DFT results

Zr2FeSi (Amm2) by r2SCAN => N(E_F) 0.56 per eV per atom
BiLa₅Pt₂ (I4/mcm, tetragonal) by r2SCAN => N(E_F) 0.86 per eV per atom